Calculated properties

Cu2CdGeSSe3 [Cm] by HSE -> a-axis lattice constant 8.074 angstrom, unit-cell parameter b 8.110 angstrom, c-axis length 6.798 angstrom, theoretical density 5.356 g cm⁻³, average nearest-neighbor distance 2.356 angstrom, conventional unit cell angle β 125.9 °